First-principles data

crystal & symmetry & system & functional & nearest Ar–Si separation [Å] & nearest Ar–Mo separation [Å] & d(Ar–nearest ideal Si site) [Å] & jump length of Ar [Å] \\
\hline
trimolybdenum silicide & Pm3̄n & Arᵢ diffusion, at the highest-energy saddle point for 3D diffusion, Ar coordinated by 1 Si and 4 Mo & DFT (r2SCAN) & 2.18 & 2.20 & 1.51 & 1.28 \\